## indium bismuthide (space group P-6m2), +2% [0001] uniaxial strain
rev-vdW-DF2 results
remark: doubtful: the k-mesh, or the interpolation on it, may be too coarse
density of states within about 0.2 eV of the Fermi energy: 0.541 states/eV per atom

## Zr3Ga3Al2 (space group Pmmm), +1.5% biaxial strain in the (100) plane, other dimensions held
HSE06 results
density of states within about 0.2 eV of the Fermi energy: 0.396 states/eV per atom
energy relative to the unstrained structure: 5.665 meV atom⁻¹
average of the two in-plane principal stresses (tension taken as positive): 3.146 GPa

## Ti3Ag2Al (space group P4/mmm)
r2SCAN+rVV10 results
density of states within about 0.2 eV of the Fermi energy: 1.072 states/eV per atom

## Nb5VCoAg (space group Pmm2)
HSE06 results
density of states within about 0.2 eV of the Fermi energy: 0.712 states/eV per atom

## RhMn4Nb5 (space group P4/mmm)
revTPSS results
density of states within about 0.2 eV of the Fermi energy: 0.720 states/eV per atom

## AlZn3La (space group I4mm), at 8 gigapascals
r²SCAN results
density of states within about 0.2 eV of the Fermi energy: 0.384 states/eV per atom

## Al4Pt2Mo2Ti (space group C222), at 4 gigapascals
PBEsol results
density of states within about 0.2 eV of the Fermi energy: 0.850 states/eV per atom

## InPd6Y2 (space group P-3m1)
r2SCAN+SOC results
remark: doubtful
density of states within about 0.2 eV of the Fermi energy: 0.373 states/eV per atom